{"compound": "barium manganese zinc fluoride BaMnZnF6", "space_group": "P312", "method": "SCAN", "largest spin moment on one atom [μB]": 4.613}